Computed values

* clean silicon (001) 2×1 surface under an equibiaxial in-plane strain of −3.0%, reaction C (adatom) + Si (top layer) → C (top layer) + Si (adatom) (an adatom's exchange into the top layer), 2.22 nm² cell: transition-state theory on r2SCAN+rVV10 (remark: not checked against measurements) log10 of the rate constant of crossing the barrier in s⁻¹ (400 °C) 4.8, log10 of the rate constant of crossing the barrier in s⁻¹ (600 °C) 6.7, log10 of the rate constant of crossing the barrier in s⁻¹ (800 °C) 7.9, log10 of the rate constant of crossing the barrier in s⁻¹ (1000 °C) 8.7
* clean Si(001)-(2×1) surface, reaction Si2H6(g) → Si2H5* + H* (dissociative adsorption) at neighbouring atoms of two dimers in one row (bare Si and bare Si), 2.36 nm² cell: transition-state theory on r2SCAN+rVV10 (remark: this method missed its lab check on barriers) log10 of the rate constant of crossing the barrier in s⁻¹ (from the adsorbed state, 800 °C) 11.0, log10 of the rate constant of crossing the barrier in s⁻¹ (from the adsorbed state, 1000 °C) 11.1
* GaN(10-10), with one OH on each top Ga and one H on each top N, etch step *Ga + *OH + HBr(g) → *Ga-Br + H2O(g) (HBr turning OH into H2O), 0.99 nm² cell: transition-state theory on r2SCAN+rVV10 (remark: not checked against measurements; a higher saddle may lie on the way; the saddle covers only a later part of the step) log10 of the rate constant of crossing the barrier in s⁻¹ (from the start of the path, 25 °C) 6.6, log10 of the rate constant of crossing the barrier in s⁻¹ (from the start of the path, 250 °C) 9.2, log10 of the rate constant of crossing the barrier in s⁻¹ (from the start of the path, 600 °C) 10.7
* otherwise clean Si0.75Ge0.25(001)-2×1, strained to the lattice of Si (−1.0%), reaction Cl* + H* → HCl(g) (recombinative desorption) at neighbouring atoms of two dimers in one row (Si-Cl and Si-H), 2.36 nm² cell: transition-state theory on rev-vdW-DF2//r2SCAN+rVV10 (remark: r2SCAN+rVV10 missed its lab check on barriers; one random arrangement of the alloy; the products lie above the transition state; the saddle may be that of another motion) log10 of the rate constant of crossing the barrier in s⁻¹ (400 °C) -1.4, log10 of the rate constant of crossing the barrier in s⁻¹ (600 °C) 2.2, log10 of the rate constant of crossing the barrier in s⁻¹ (800 °C) 4.5, log10 of the rate constant of crossing the barrier in s⁻¹ (1000 °C) 6.1
* m-HfO<sub>2</sub>(-111) surface with mixed hydroxylation, 2.3 bridging and 2.3 terminal OH per nm², reaction O-H* + O-HfI3* → (O)2HfI2* + HI (later ligand exchange; following O-H* + HfI4 → O-HfI3* + HI; the grafted Hf is bonded to two O and one OH of the surface), 1.31 nm² cell: transition-state theory on r2SCAN+rVV10 (remark: this method missed its lab check on barriers; the products lie above the transition state) log10 of the rate constant of crossing the barrier in s⁻¹ (100 °C) -2.1, log10 of the rate constant of crossing the barrier in s⁻¹ (200 °C) 1.2, log10 of the rate constant of crossing the barrier in s⁻¹ (300 °C) 3.3, log10 of the rate constant of crossing the barrier in s⁻¹ (400 °C) 4.8
* dried amorphous SiO2, with strained, exposed Si and 1.4 free OH per nm², reaction O-H* + HfCl4 → O-HfCl3* + HCl (first ligand exchange), 1.45 nm² cell: transition-state theory on rev-vdW-DF2//r2SCAN+rVV10 (remark: r2SCAN+rVV10 missed its lab check on barriers; a higher saddle may lie on the way; a lower path may exist; one patch of a glass that a learned potential made) log10 of the rate constant of crossing the barrier in s⁻¹ (from the adsorbed state, 400 °C) 7.8
* Si<sub>0.5</sub>Ge<sub>0.5</sub>(100)-(2×1) with its dimer atoms each bearing one H, etch step (*Ge)(*GeH)(*Si)SiH + HF(g) + H2O(g) → (*Ge)(*GeH)(*Si)SiF + H2(g) + H2O(g) (HF replacing H, with H2O as the proton's relay), at a site where one Si atom starts bonded to H at 1.49, Si at 2.36, Ge at 2.40, Ge at 2.45 Å, 1.22 nm² cell: transition-state theory on r2SCAN+rVV10 (remark: this method missed its lab check on barriers; one random arrangement of the alloy) log10 of the rate constant of crossing the barrier in s⁻¹ (from the adsorbed state, 25 °C) -3.7, log10 of the rate constant of crossing the barrier in s⁻¹ (from the adsorbed state, 250 °C) 2.9, log10 of the rate constant of crossing the barrier in s⁻¹ (from the adsorbed state, 600 °C) 6.4
* clean (11-20)-oriented GaN surface, reaction Al (adatom) + Ga (top layer) → Al (top layer) + Ga (adatom) (an adatom's exchange into the top layer), 1.14 nm² cell: transition-state theory on r2SCAN+rVV10 (remark: not checked against measurements; its electronic state is in doubt) log10 of the rate constant of crossing the barrier in s⁻¹ (700 °C) 6.1, log10 of the rate constant of crossing the barrier in s⁻¹ (900 °C) 7.3, log10 of the rate constant of crossing the barrier in s⁻¹ (1100 °C) 8.1
* H-precovered Si(001)-(2×1), reaction site excepted, with one Sb atom as the nearest non-bonded top-layer neighbour of like type, reaction Cl* + H* → HCl(g) (recombinative desorption) at neighbouring atoms of two dimers in one row (Si-Cl and Si-H), no H on Sb, 2.36 nm² cell: transition-state theory on HSE06-D3(BJ)//r2SCAN+rVV10 (remark: r2SCAN+rVV10 missed its lab check on barriers; the products lie above the transition state) log10 of the rate constant of crossing the barrier in s⁻¹ (400 °C) -7.9, log10 of the rate constant of crossing the barrier in s⁻¹ (600 °C) -2.9, log10 of the rate constant of crossing the barrier in s⁻¹ (800 °C) 0.3, log10 of the rate constant of crossing the barrier in s⁻¹ (1000 °C) 2.5
* bare InP(110), reaction HfCl4 → HfCl3* + Cl* (dissociative adsorption), 1.47 nm² cell: transition-state theory on rev-vdW-DF2//r2SCAN+rVV10 (remark: r2SCAN+rVV10 missed its lab check on barriers) log10 of the rate constant of crossing the barrier in s⁻¹ (from the adsorbed state, 100 °C) 6.3, log10 of the rate constant of crossing the barrier in s⁻¹ (from the adsorbed state, 200 °C) 7.6, log10 of the rate constant of crossing the barrier in s⁻¹ (from the adsorbed state, 300 °C) 8.5, log10 of the rate constant of crossing the barrier in s⁻¹ (from the adsorbed state, 400 °C) 9.1
* InGaZnO<sub>4</sub> (amorphous, clean surface), etch step *ZnCl + HCl(g) → *ZnCl-Cl + H (on 1 O) (HCl splitting its H-Cl bond; once the site has reacted with 1 HCl), at a site with one Zn that starts bonded to O at 1.96, O at 1.97, O at 2.05 and Cl at 2.30 Å, 1.16 nm² cell: transition-state theory on r2SCAN+rVV10 (remark: not checked against measurements; a barrierless path may exist; one patch of a glass that a learned potential made; the reference surface relaxed to a lower form) log10 of the rate constant of crossing the barrier in s⁻¹ (from the adsorbed state, 25 °C) 10.5, log10 of the rate constant of crossing the barrier in s⁻¹ (from the adsorbed state, 250 °C) 11.4, log10 of the rate constant of crossing the barrier in s⁻¹ (from the adsorbed state, 600 °C) 12.0
* otherwise clean Si<sub>0.25</sub>Ge<sub>0.75</sub>(001)(2×1), reaction Cl* + H* → HCl(g) (recombinative desorption) at neighbouring atoms of two dimers in one row (Si-Cl and Si-H), 2.51 nm² cell: transition-state theory on RPBE//r2SCAN+rVV10 (remark: r2SCAN+rVV10 missed its lab check on barriers; one random arrangement of the alloy; the products lie above the transition state; the saddle may be that of another motion) log10 of the rate constant of crossing the barrier in s⁻¹ (300 °C) -4.3, log10 of the rate constant of crossing the barrier in s⁻¹ (400 °C) -1.5, log10 of the rate constant of crossing the barrier in s⁻¹ (500 °C) 0.6
* clean Si(001)-(2×1) apart from the reaction site, reaction Cl* + H* → HCl(g) (recombinative desorption) at the two atoms of one dimer (Si-Cl and Sn-H), 2.36 nm² cell: transition-state theory on rev-vdW-DF2//r2SCAN+rVV10 (remark: r2SCAN+rVV10 missed its lab check on barriers; the products lie above the transition state) log10 of the rate constant of crossing the barrier in s⁻¹ (400 °C) 1.5, log10 of the rate constant of crossing the barrier in s⁻¹ (600 °C) 4.2, log10 of the rate constant of crossing the barrier in s⁻¹ (800 °C) 5.9, log10 of the rate constant of crossing the barrier in s⁻¹ (1000 °C) 7.0
* Nb(110) with a terrace F density of 7.3 per nm², etch step *NbOF2 + *F → NbOF3(g) (the Nb is an adatom, and takes F from the terrace), 1.23 nm² cell: transition-state theory on RPBE//r2SCAN+rVV10 (remark: not checked against measurements; a higher saddle may lie on the way; the products lie above the transition state) log10 of the rate constant of crossing the barrier in s⁻¹ (25 °C) 6.9, log10 of the rate constant of crossing the barrier in s⁻¹ (250 °C) 9.3, log10 of the rate constant of crossing the barrier in s⁻¹ (600 °C) 10.5
* H/Ge(001)-(2×1), H-covered everywhere but the reaction site, reaction GeH3* + H* → GeH2* + H2(g) (elimination from an adsorbed fragment; the group's H leaves with the other site's H) at the two atoms of one dimer (Ge-GeH3 and Ge-H), 2.56 nm² cell: transition-state theory on rev-vdW-DF2//r2SCAN+rVV10 (remark: not checked against measurements; a lower path may exist; may be too high, as the path was followed without spin) log10 of the rate constant of crossing the barrier in s⁻¹ (300 °C) -0.2, log10 of the rate constant of crossing the barrier in s⁻¹ (400 °C) 1.9, log10 of the rate constant of crossing the barrier in s⁻¹ (500 °C) 3.6
* otherwise H-covered Si(001)-2×1, with one Ga atom just under the site, reaction SiH2Cl2(g) → SiH2Cl* + Cl* (dissociative adsorption) at the two atoms of one dimer (bare Si and bare Si), 2.36 nm² cell: transition-state theory on r2SCAN+rVV10 (remark: this method missed its lab check on barriers) log10 of the rate constant of crossing the barrier in s⁻¹ (from the adsorbed state, 800 °C) 10.1, log10 of the rate constant of crossing the barrier in s⁻¹ (from the adsorbed state, 1000 °C) 10.4